Relaxed structures from a DFT study of a neutral Bi atom on Si's site in Br-covered Si(001)-2×1

They can include metastable forms and reference structures, such as a clean host or a free molecule. Learned potentials proposed many of the starting structures, and made any amorphous part.

A slab (BiBr16H32Si223, net moment 1 μB), relaxed in r2SCAN+rVV10 with the first 64 atoms held:
272
Lattice="15.3748 0 0 0 15.3748 0 0 0 32.5" pbc="T T F"
H 1.133 1.922 6
H 2.711 1.922 6
H 4.977 1.922 6
H 6.554 1.922 6
H 8.82 1.922 6
H 10.398 1.922 6
H 12.664 1.922 6
H 14.242 1.922 6
H 1.133 5.766 6
H 2.711 5.766 6
H 4.977 5.766 6
H 6.554 5.766 6
H 8.82 5.766 6
H 10.398 5.766 6
H 12.664 5.766 6
H 14.242 5.766 6
H 1.133 9.609 6
H 2.711 9.609 6
H 4.977 9.609 6
H 6.554 9.609 6
H 8.82 9.609 6
H 10.398 9.609 6
H 12.664 9.609 6
H 14.242 9.609 6
H 1.133 13.453 6
H 2.711 13.453 6
H 4.977 13.453 6
H 6.554 13.453 6
H 8.82 13.453 6
H 10.398 13.453 6
H 12.664 13.453 6
H 14.242 13.453 6
Si 0 1.922 6.968
Si 3.844 1.922 6.968
Si 7.687 1.922 6.968
Si 11.531 1.922 6.968
Si 0 5.766 6.968
Si 3.844 5.766 6.968
Si 7.687 5.766 6.968
Si 11.531 5.766 6.968
Si 0 9.609 6.968
Si 3.844 9.609 6.968
Si 7.687 9.609 6.968
Si 11.531 9.609 6.968
Si 0 13.453 6.968
Si 3.844 13.453 6.968
Si 7.687 13.453 6.968
Si 11.531 13.453 6.968
Si 0 0 8.327
Si 3.844 0 8.327
Si 7.687 0 8.327
Si 11.531 0 8.327
Si 0 3.844 8.327
Si 3.844 3.844 8.327
Si 7.687 3.844 8.327
Si 11.531 3.844 8.327
Si 0 7.687 8.327
Si 3.844 7.687 8.327
Si 7.687 7.687 8.327
Si 11.531 7.687 8.327
Si 0 11.531 8.327
Si 3.844 11.531 8.327
Si 7.687 11.531 8.327
Si 11.531 11.531 8.327
Si 1.922 0 9.681
Si 5.766 0 9.688
Si 9.609 0 9.681
Si 13.453 0 9.687
Si 1.922 3.844 9.681
Si 5.766 3.844 9.688
Si 9.609 3.844 9.681
Si 13.453 3.844 9.687
Si 1.922 7.687 9.681
Si 5.766 7.687 9.688
Si 9.609 7.687 9.681
Si 13.453 7.687 9.687
Si 1.922 11.531 9.681
Si 5.766 11.531 9.688
Si 9.609 11.531 9.681
Si 13.453 11.531 9.687
Si 1.922 1.922 11.037
Si 5.766 1.922 11.049
Si 9.609 1.922 11.037
Si 13.453 1.922 11.047
Si 1.922 5.766 11.037
Si 5.766 5.766 11.049
Si 9.609 5.766 11.037
Si 13.453 5.766 11.048
Si 1.922 9.609 11.037
Si 5.766 9.609 11.049
Si 9.609 9.609 11.037
Si 13.453 9.609 11.048
Si 1.922 13.453 11.037
Si 5.766 13.453 11.049
Si 9.609 13.453 11.037
Si 13.453 13.453 11.047
Si 0.006 1.922 12.4
Si 3.838 1.922 12.401
Si 7.695 1.921 12.402
Si 11.525 1.923 12.4
Si 0.006 5.766 12.401
Si 3.837 5.766 12.402
Si 7.694 5.765 12.402
Si 11.525 5.766 12.401
Si 0.006 9.609 12.401
Si 3.837 9.609 12.402
Si 7.694 9.609 12.402
Si 11.525 9.61 12.401
Si 0.006 13.452 12.4
Si 3.838 13.453 12.401
Si 7.695 13.453 12.402
Si 11.525 13.453 12.4
Si 0.008 0 13.758
Si 3.835 0 13.76
Si 7.7 0 13.763
Si 11.522 0 13.758
Si 0.009 3.844 13.759
Si 3.833 3.844 13.761
Si 7.698 3.843 13.761
Si 11.521 3.844 13.76
Si 0.008 7.687 13.76
Si 3.833 7.688 13.761
Si 7.698 7.687 13.762
Si 11.521 7.688 13.76
Si 0.009 11.53 13.759
Si 3.833 11.532 13.761
Si 7.698 11.531 13.761
Si 11.521 11.531 13.76
Si 1.92 0 15.135
Si 5.767 0 15.1
Si 9.614 0 15.141
Si 13.451 0 15.098
Si 1.92 3.844 15.139
Si 5.766 3.843 15.098
Si 9.611 3.844 15.141
Si 13.453 3.844 15.099
Si 1.92 7.687 15.14
Si 5.766 7.687 15.099
Si 9.611 7.687 15.142
Si 13.452 7.687 15.1
Si 1.92 11.531 15.139
Si 5.766 11.531 15.098
Si 9.611 11.531 15.141
Si 13.453 11.531 15.099
Si 13.452 1.922 16.449
Si 5.765 5.765 16.449
Si 5.765 9.61 16.449
Si 13.452 13.453 16.449
Si 1.918 1.92 16.503
Si 5.767 1.923 16.451
Si 9.614 1.922 16.509
Si 1.919 5.766 16.508
Si 9.612 5.766 16.51
Si 13.451 5.765 16.45
Si 1.919 9.609 16.508
Si 9.612 9.609 16.51
Si 13.451 9.609 16.45
Si 1.918 13.454 16.503
Si 5.767 13.452 16.45
Si 9.614 13.453 16.509
Si 3.87 1.92 17.831
Si 7.662 1.92 17.836
Si 11.565 1.925 17.843
Si 15.342 1.92 17.836
Si 3.873 5.765 17.835
Si 7.657 5.765 17.836
Si 11.563 5.765 17.843
Si 15.341 5.766 17.839
Si 3.873 9.61 17.835
Si 7.657 9.61 17.836
Si 11.563 9.609 17.843
Si 15.341 9.609 17.839
Si 11.565 13.449 17.843
Si 3.87 13.454 17.831
Si 7.662 13.455 17.836
Si 15.342 13.455 17.836
Si 3.884 0 19.19
Si 7.644 0 19.199
Si 11.578 0 19.197
Si 15.328 0 19.199
Si 3.881 3.84 19.19
Si 7.652 3.842 19.195
Si 11.581 3.847 19.209
Si 15.327 3.841 19.194
Si 3.886 7.687 19.194
Si 7.642 7.687 19.193
Si 11.578 7.687 19.202
Si 15.324 7.687 19.2
Si 3.881 11.535 19.19
Si 7.652 11.533 19.195
Si 11.581 11.527 19.208
Si 15.327 11.534 19.194
Si 1.922 0 20.462
Si 9.613 0 20.462
Si 1.915 3.842 20.46
Si 9.612 3.851 20.476
Si 1.919 7.687 20.459
Si 9.607 7.687 20.46
Si 1.916 11.533 20.46
Si 9.612 11.524 20.475
Si 5.758 0 20.639
Si 13.451 0 20.65
Si 5.766 3.828 20.626
Si 5.765 7.687 20.64
Si 5.766 11.546 20.625
Si 13.461 3.848 20.657
Si 13.451 7.687 20.658
Si 13.461 11.527 20.657
Si 1.921 1.922 21.79
Si 9.611 1.92 21.793
Si 1.911 5.765 21.785
Si 9.61 5.784 21.804
Si 1.911 9.61 21.785
Si 9.61 9.591 21.803
Si 1.921 13.453 21.79
Si 9.611 13.454 21.793
Si 5.759 1.917 22.035
Si 13.452 1.921 22.044
Si 5.76 5.747 22.01
Si 5.76 9.627 22.009
Si 5.759 13.457 22.035
Si 13.452 13.453 22.044
Si 13.462 5.769 22.059
Si 13.462 9.605 22.059
Si 3.752 5.744 23.245
Si 7.765 5.684 23.241
Si 3.752 9.631 23.245
Si 7.766 9.69 23.24
Si 0.096 1.919 23.279
Si 3.745 1.924 23.283
Si 7.777 1.893 23.271
Si 11.435 1.923 23.287
Si 0.11 5.784 23.311
Si 11.434 5.762 23.289
Si 0.11 9.59 23.311
Si 11.434 9.613 23.288
Si 0.096 13.456 23.279
Si 3.745 13.45 23.283
Si 7.777 13.482 23.271
Si 11.435 13.451 23.287
Si 3.23 7.687 24.438
Si 0.718 0 24.493
Si 3.131 0 24.489
Si 8.407 0 24.496
Si 10.819 0 24.495
Si 0.707 3.842 24.488
Si 3.12 3.846 24.495
Si 8.383 3.803 24.467
Si 10.795 3.84 24.497
Si 0.815 7.687 24.538
Si 10.972 7.687 24.549
Si 0.707 11.533 24.488
Si 3.12 11.529 24.494
Si 10.795 11.535 24.497
Si 8.383 11.571 24.467
Bi 8.253 7.688 25.055
Br 4.282 7.687 26.405
Br 7.6 3.932 26.541
Br 12.086 7.689 26.465
Br 7.601 11.437 26.541
Br 3.874 0 26.581
Br 11.562 0 26.587
Br 15.371 0 26.592
Br 15.3 3.845 26.567
Br 3.811 3.87 26.603
Br 11.465 3.868 26.613
Br 3.811 11.507 26.603
Br 11.466 11.506 26.613
Br 15.3 11.53 26.567
Br 7.678 15.373 26.593
Br 0.339 7.687 26.709
Br 8.202 7.687 27.806

A slab (BiBr16H32Si223, net moment 1 μB), relaxed in r2SCAN+rVV10 with the first 64 atoms held:
272
Lattice="15.3748 0 0 0 15.3748 0 0 0 32.5" pbc="T T F"
H 1.133 1.922 6
H 2.711 1.922 6
H 4.977 1.922 6
H 6.554 1.922 6
H 8.82 1.922 6
H 10.398 1.922 6
H 12.664 1.922 6
H 14.242 1.922 6
H 1.133 5.766 6
H 2.711 5.766 6
H 4.977 5.766 6
H 6.554 5.766 6
H 8.82 5.766 6
H 10.398 5.766 6
H 12.664 5.766 6
H 14.242 5.766 6
H 1.133 9.609 6
H 2.711 9.609 6
H 4.977 9.609 6
H 6.554 9.609 6
H 8.82 9.609 6
H 10.398 9.609 6
H 12.664 9.609 6
H 14.242 9.609 6
H 1.133 13.453 6
H 2.711 13.453 6
H 4.977 13.453 6
H 6.554 13.453 6
H 8.82 13.453 6
H 10.398 13.453 6
H 12.664 13.453 6
H 14.242 13.453 6
Si 0 1.922 6.968
Si 3.844 1.922 6.968
Si 7.687 1.922 6.968
Si 11.531 1.922 6.968
Si 0 5.766 6.968
Si 3.844 5.766 6.968
Si 7.687 5.766 6.968
Si 11.531 5.766 6.968
Si 0 9.609 6.968
Si 3.844 9.609 6.968
Si 7.687 9.609 6.968
Si 11.531 9.609 6.968
Si 0 13.453 6.968
Si 3.844 13.453 6.968
Si 7.687 13.453 6.968
Si 11.531 13.453 6.968
Si 0 0 8.327
Si 3.844 0 8.327
Si 7.687 0 8.327
Si 11.531 0 8.327
Si 0 3.844 8.327
Si 3.844 3.844 8.327
Si 7.687 3.844 8.327
Si 11.531 3.844 8.327
Si 0 7.687 8.327
Si 3.844 7.687 8.327
Si 7.687 7.687 8.327
Si 11.531 7.687 8.327
Si 0 11.531 8.327
Si 3.844 11.531 8.327
Si 7.687 11.531 8.327
Si 11.531 11.531 8.327
Si 1.922 0 9.682
Si 5.766 0 9.687
Si 9.609 0 9.681
Si 13.452 0.001 9.686
Si 1.922 3.843 9.682
Si 5.766 3.844 9.687
Si 9.609 3.844 9.681
Si 13.453 3.844 9.687
Si 1.922 7.688 9.682
Si 5.766 7.687 9.687
Si 9.609 7.687 9.681
Si 13.453 7.688 9.687
Si 1.922 11.531 9.682
Si 5.766 11.531 9.687
Si 9.609 11.531 9.681
Si 13.452 11.53 9.686
Si 1.922 1.922 11.039
Si 5.767 1.922 11.048
Si 9.609 1.922 11.037
Si 13.453 1.922 11.048
Si 1.922 5.766 11.038
Si 5.766 5.766 11.048
Si 9.609 5.766 11.037
Si 13.452 5.766 11.047
Si 1.922 9.609 11.039
Si 5.767 9.609 11.048
Si 9.609 9.609 11.037
Si 13.453 9.609 11.048
Si 1.921 13.453 11.039
Si 5.767 13.453 11.048
Si 9.608 13.453 11.036
Si 13.45 13.453 11.043
Si 0.005 1.921 12.403
Si 3.84 1.922 12.402
Si 7.695 1.922 12.403
Si 11.525 1.922 12.401
Si 0.005 5.765 12.4
Si 3.839 5.766 12.402
Si 7.695 5.765 12.402
Si 11.525 5.766 12.401
Si 0.005 9.61 12.403
Si 3.84 9.609 12.402
Si 7.695 9.609 12.403
Si 11.525 9.609 12.401
Si 0 13.453 12.396
Si 3.839 13.453 12.401
Si 7.695 13.453 12.402
Si 11.524 13.453 12.398
Si 3.838 0 13.76
Si 7.7 -0.001 13.763
Si 11.521 -0.001 13.758
Si 0.007 3.845 13.761
Si 3.836 3.844 13.761
Si 7.699 3.844 13.763
Si 11.521 3.844 13.76
Si 0.007 7.686 13.761
Si 3.836 7.688 13.761
Si 7.699 7.687 13.762
Si 11.521 7.688 13.76
Si 0.004 11.535 13.758
Si 3.838 11.532 13.76
Si 7.7 11.531 13.763
Si 11.521 11.533 13.758
Si 0.004 15.371 13.758
Si 5.77 -0.001 15.103
Si 9.613 -0.001 15.142
Si 13.448 0 15.1
Si 1.921 3.844 15.136
Si 5.768 3.844 15.101
Si 9.612 3.844 15.142
Si 13.45 3.845 15.102
Si 1.921 7.687 15.136
Si 5.768 7.688 15.101
Si 9.611 7.687 15.142
Si 13.45 7.686 15.102
Si 1.92 11.537 15.129
Si 5.769 11.532 15.103
Si 9.613 11.532 15.142
Si 13.448 11.531 15.1
Si 1.92 15.369 15.129
Si 1.912 1.914 16.491
Si 5.768 1.922 16.453
Si 9.614 1.921 16.509
Si 13.445 1.922 16.451
Si 1.922 5.766 16.504
Si 5.768 5.766 16.452
Si 9.613 5.765 16.512
Si 13.447 5.765 16.456
Si 1.911 9.617 16.49
Si 5.768 9.609 16.453
Si 9.613 9.61 16.509
Si 13.445 9.608 16.451
Si 1.935 13.453 16.504
Si 5.776 13.453 16.458
Si 9.617 13.453 16.512
Si 13.452 13.453 16.451
Si 3.859 1.909 17.817
Si 7.665 1.92 17.84
Si 15.34 1.917 17.828
Si 3.874 5.766 17.836
Si 7.661 5.765 17.84
Si 15.343 5.765 17.835
Si 3.858 9.624 17.816
Si 7.664 9.611 17.84
Si 15.34 9.613 17.829
Si 3.886 13.453 17.846
Si 7.67 13.453 17.847
Si 11.566 13.453 17.848
Si 15.354 13.453 17.823
Si 11.559 1.929 17.851
Si 11.559 5.765 17.855
Si 11.559 9.602 17.851
Si 3.901 0.006 19.202
Si 7.661 0.003 19.206
Si 11.586 0.005 19.205
Si 3.864 3.825 19.172
Si 7.655 3.843 19.197
Si 11.565 3.848 19.223
Si 15.317 3.838 19.187
Si 3.863 7.707 19.171
Si 7.655 7.688 19.196
Si 11.563 7.682 19.224
Si 15.317 7.692 19.188
Si 3.901 11.526 19.201
Si 7.661 11.528 19.206
Si 11.586 11.526 19.205
Si 15.343 11.536 19.184
Si 15.343 15.368 19.184
Si 9.625 0.009 20.481
Si 1.903 3.837 20.451
Si 9.598 3.85 20.506
Si 1.903 7.694 20.451
Si 9.597 7.68 20.507
Si 1.93 11.534 20.457
Si 9.625 11.521 20.481
Si 1.929 15.372 20.457
Si 5.749 3.801 20.591
Si 5.748 7.732 20.59
Si 13.476 11.536 20.637
Si 13.476 15.369 20.637
Si 5.785 0.006 20.653
Si 13.454 3.847 20.657
Si 13.454 7.683 20.657
Si 5.785 11.527 20.652
Si 1.926 1.919 21.782
Si 9.634 1.926 21.827
Si 1.838 5.765 21.765
Si 5.562 5.768 21.831
Si 1.926 9.612 21.782
Si 9.632 9.604 21.826
Si 1.937 13.453 21.788
Si 9.634 13.452 21.795
Si 9.608 5.764 21.852
Si 13.488 1.911 22.029
Si 13.486 9.619 22.03
Si 5.775 13.453 22.037
Si 13.472 13.453 22.034
Si 5.795 1.929 22.058
Si 13.443 5.765 22.064
Si 5.793 9.604 22.057
Si 3.676 5.765 23.194
Si 0.117 1.925 23.292
Si 3.76 1.911 23.257
Si 7.819 1.875 23.328
Si 11.488 1.898 23.282
Si 0.075 5.765 23.324
Si 11.436 5.764 23.324
Si 0.116 9.607 23.291
Si 3.759 9.62 23.258
Si 11.486 9.631 23.282
Si 7.816 9.656 23.327
Si 0.112 13.453 23.274
Si 3.761 13.453 23.285
Si 7.798 13.453 23.261
Si 11.463 13.452 23.286
Bi 7.576 5.764 23.64
Si 3.17 3.845 24.438
Si 3.168 7.686 24.438
Si 3.138 0.002 24.49
Si 0.76 3.841 24.513
Si 10.964 3.795 24.542
Si 0.758 7.69 24.512
Si 10.96 7.734 24.541
Si 0.726 11.535 24.489
Si 3.138 11.529 24.491
Si 10.836 11.539 24.499
Si 8.427 11.577 24.49
Si 8.429 15.328 24.49
Si 0.726 15.371 24.489
Si 10.838 15.365 24.499
Si 8.617 3.551 24.746
Si 8.612 7.977 24.742
Br 4.086 3.869 26.465
Br 4.077 7.661 26.468
Br 3.857 0.02 26.592
Br 11.537 0.004 26.608
Br 11.866 3.844 26.568
Br 11.856 7.686 26.57
Br 3.857 11.512 26.592
Br 11.537 11.527 26.608
Br 15.349 11.537 26.579
Br 7.658 11.586 26.574
Br 7.658 15.315 26.573
Br 15.349 15.369 26.579
Br 0.189 3.831 26.661
Br 0.181 7.7 26.658
Br 7.975 3.644 26.867
Br 7.967 7.879 26.862

A slab (BiBr16H32Si223, net moment 1 μB), relaxed in r2SCAN+rVV10 with the first 64 atoms held:
272
Lattice="15.3748 0 0 0 15.3748 0 0 0 32.5" pbc="T T F"
H 1.133 1.922 6
H 2.711 1.922 6
H 4.977 1.922 6
H 6.554 1.922 6
H 8.82 1.922 6
H 10.398 1.922 6
H 12.664 1.922 6
H 14.242 1.922 6
H 1.133 5.766 6
H 2.711 5.766 6
H 4.977 5.766 6
H 6.554 5.766 6
H 8.82 5.766 6
H 10.398 5.766 6
H 12.664 5.766 6
H 14.242 5.766 6
H 1.133 9.609 6
H 2.711 9.609 6
H 4.977 9.609 6
H 6.554 9.609 6
H 8.82 9.609 6
H 10.398 9.609 6
H 12.664 9.609 6
H 14.242 9.609 6
H 1.133 13.453 6
H 2.711 13.453 6
H 4.977 13.453 6
H 6.554 13.453 6
H 8.82 13.453 6
H 10.398 13.453 6
H 12.664 13.453 6
H 14.242 13.453 6
Si 0 1.922 6.968
Si 3.844 1.922 6.968
Si 7.687 1.922 6.968
Si 11.531 1.922 6.968
Si 0 5.766 6.968
Si 3.844 5.766 6.968
Si 7.687 5.766 6.968
Si 11.531 5.766 6.968
Si 0 9.609 6.968
Si 3.844 9.609 6.968
Si 7.687 9.609 6.968
Si 11.531 9.609 6.968
Si 0 13.453 6.968
Si 3.844 13.453 6.968
Si 7.687 13.453 6.968
Si 11.531 13.453 6.968
Si 0 0 8.327
Si 3.844 0 8.327
Si 7.687 0 8.327
Si 11.531 0 8.327
Si 0 3.844 8.327
Si 3.844 3.844 8.327
Si 7.687 3.844 8.327
Si 11.531 3.844 8.327
Si 0 7.687 8.327
Si 3.844 7.687 8.327
Si 7.687 7.687 8.327
Si 11.531 7.687 8.327
Si 0 11.531 8.327
Si 3.844 11.531 8.327
Si 7.687 11.531 8.327
Si 11.531 11.531 8.327
Si 1.922 0 9.682
Si 5.766 0 9.687
Si 9.609 0 9.682
Si 13.453 0.002 9.684
Si 1.922 3.844 9.682
Si 5.765 3.844 9.687
Si 9.609 3.844 9.682
Si 13.453 3.844 9.686
Si 1.922 7.688 9.682
Si 5.766 7.687 9.687
Si 9.609 7.688 9.682
Si 13.453 7.687 9.686
Si 1.922 11.531 9.682
Si 5.766 11.531 9.687
Si 9.609 11.531 9.682
Si 13.453 11.529 9.684
Si 1.922 1.922 11.039
Si 5.766 1.922 11.049
Si 9.61 1.922 11.039
Si 13.453 1.922 11.047
Si 1.921 5.766 11.039
Si 5.766 5.766 11.049
Si 9.61 5.765 11.039
Si 13.453 5.766 11.046
Si 1.921 9.609 11.039
Si 5.766 9.609 11.049
Si 9.609 9.609 11.039
Si 13.453 9.609 11.047
Si 1.922 13.453 11.038
Si 5.766 13.453 11.047
Si 9.609 13.453 11.038
Si 13.453 13.453 11.038
Si 0.005 1.922 12.403
Si 3.838 1.921 12.404
Si 7.693 1.922 12.403
Si 11.527 1.922 12.402
Si 0.004 5.766 12.402
Si 3.837 5.765 12.403
Si 7.694 5.766 12.403
Si 11.527 5.765 12.402
Si 0.004 9.61 12.402
Si 3.838 9.609 12.403
Si 7.693 9.61 12.403
Si 11.526 9.609 12.403
Si 0.001 13.453 12.394
Si 3.838 13.453 12.401
Si 7.693 13.453 12.401
Si 11.53 13.453 12.394
Si 3.835 -0.001 13.762
Si 7.696 0 13.762
Si 0.007 3.845 13.762
Si 3.834 3.844 13.762
Si 7.697 3.844 13.762
Si 11.524 3.844 13.762
Si 0.007 7.687 13.761
Si 3.834 7.687 13.762
Si 7.697 7.687 13.762
Si 11.524 7.687 13.762
Si 0.004 11.535 13.756
Si 3.835 11.532 13.762
Si 7.696 11.533 13.762
Si 11.527 11.535 13.757
Si 0.004 15.371 13.757
Si 11.527 15.37 13.756
Si 13.453 0 15.104
Si 1.92 3.844 15.138
Si 5.766 3.843 15.102
Si 9.611 3.843 15.138
Si 13.453 3.845 15.104
Si 1.919 7.688 15.138
Si 5.765 7.688 15.102
Si 9.611 7.687 15.138
Si 13.453 7.686 15.104
Si 1.916 11.539 15.13
Si 5.766 11.533 15.104
Si 9.615 11.539 15.131
Si 13.453 11.531 15.103
Si 1.916 15.367 15.131
Si 5.765 15.373 15.104
Si 9.615 15.367 15.13
Si 1.908 1.913 16.492
Si 5.766 1.922 16.454
Si 9.623 1.912 16.492
Si 13.453 1.923 16.456
Si 1.919 5.766 16.508
Si 5.766 5.765 16.454
Si 9.612 5.765 16.508
Si 13.453 5.766 16.458
Si 1.908 9.62 16.492
Si 5.765 9.609 16.454
Si 9.623 9.618 16.492
Si 13.453 9.608 16.456
Si 1.923 13.453 16.507
Si 5.766 13.453 16.462
Si 9.608 13.453 16.507
Si 13.453 13.453 16.456
Si 3.857 1.906 17.821
Si 7.675 1.902 17.82
Si 11.562 1.923 17.843
Si 15.344 1.922 17.843
Si 3.871 5.767 17.84
Si 7.66 5.764 17.84
Si 11.559 5.766 17.847
Si 15.347 5.765 17.847
Si 3.856 9.629 17.82
Si 7.675 9.626 17.821
Si 11.561 9.609 17.843
Si 15.344 9.608 17.843
Si 3.87 13.455 17.85
Si 7.661 13.451 17.85
Si 11.556 13.455 17.84
Si 15.349 13.451 17.84
Si 3.885 0.004 19.209
Si 7.648 0.001 19.209
Si 11.573 0.001 19.201
Si 3.85 3.824 19.17
Si 7.683 3.82 19.168
Si 11.575 3.845 19.208
Si 15.33 3.843 19.208
Si 3.848 7.711 19.168
Si 7.681 7.707 19.17
Si 11.576 7.688 19.208
Si 15.33 7.686 19.208
Si 3.883 11.53 19.209
Si 7.646 11.527 19.209
Si 11.572 11.533 19.2
Si 15.332 11.53 19.201
Si 15.334 15.373 19.2
Si 1.92 0.003 20.477
Si 9.613 0.003 20.478
Si 5.768 3.623 20.501
Si 1.914 3.843 20.488
Si 9.615 3.843 20.487
Si 1.916 7.688 20.487
Si 9.617 7.689 20.488
Si 5.763 7.908 20.501
Si 1.918 11.528 20.478
Si 9.611 11.528 20.477
Si 13.452 11.537 20.64
Si 13.453 15.369 20.64
Si 13.454 3.844 20.658
Si 13.452 7.688 20.658
Si 5.765 11.544 20.657
Si 5.766 15.362 20.657
Si 1.914 1.922 21.816
Si 9.618 1.922 21.816
Si 1.87 5.766 21.817
Si 9.661 5.765 21.818
Si 1.914 9.609 21.816
Si 9.617 9.609 21.816
Si 1.92 13.453 21.8
Si 9.612 13.453 21.8
Si 13.454 1.908 22.031
Si 13.452 9.623 22.031
Si 13.453 13.453 22.04
Si 5.767 1.88 22.074
Bi 5.765 5.766 22.093
Si 13.453 5.766 22.058
Si 5.764 9.651 22.074
Si 5.765 13.453 22.05
Si 0.077 1.91 23.293
Si 3.738 1.921 23.31
Si 7.796 1.924 23.313
Si 11.457 1.906 23.293
Si 0.069 5.766 23.324
Si 11.462 5.765 23.324
Si 0.074 9.625 23.293
Si 3.736 9.607 23.313
Si 7.793 9.61 23.31
Si 11.454 9.622 23.294
Si 0.092 13.454 23.286
Si 3.745 13.452 23.287
Si 7.785 13.454 23.286
Si 11.439 13.452 23.287
Si 3.515 5.767 23.471
Si 8.016 5.764 23.471
Si 0.656 3.819 24.534
Si 10.879 3.818 24.533
Si 0.652 7.713 24.533
Si 10.875 7.712 24.534
Si 0.708 11.54 24.503
Si 3.119 11.541 24.505
Si 8.409 11.542 24.504
Si 10.82 11.538 24.504
Si 0.71 15.367 24.503
Si 3.121 15.364 24.504
Si 8.411 15.365 24.504
Si 10.822 15.366 24.504
Si 3.056 3.782 24.591
Si 8.479 3.783 24.594
Si 3.052 7.748 24.594
Si 8.475 7.749 24.591
Br 15.356 -0.001 26.602
Br 11.606 3.837 26.63
Br 15.308 3.838 26.632
Br 11.598 7.693 26.632
Br 15.3 7.694 26.63
Br 3.854 11.544 26.602
Br 7.667 11.541 26.598
Br 11.546 11.532 26.604
Br 15.35 11.534 26.6
Br 3.861 15.366 26.599
Br 7.673 15.361 26.6
Br 11.551 15.372 26.602
Br 3.82 3.808 26.673
Br 7.718 3.805 26.677
Br 3.813 7.727 26.676
Br 7.711 7.722 26.673
